Computed values

At the r²SCAN level, LaCo3Pd2 (No. 65) shows an average volume per atom of 16 Å3/atom.

According to LDA, SnSi2 (No. 119) ((001)-plane biaxial strain: -2%) has an average volume per atom of 24 Å3/atom.